DFT results

1. thortveitite-type indium germanate (space group #12): a search for hops corrected in HSE06 (with a learned potential, which alone relaxed some or all structures) energy barrier for interstitial hydrogen migration in three dimensions with the HSE06 hybrid functional 0.617 eV
2. magnesium metasilicate post-perovskite: a search for hops corrected in HSE06 (with a learned potential, which alone relaxed some or all structures) energy barrier for interstitial hydrogen migration in three dimensions with the HSE06 hybrid functional 1.192 eV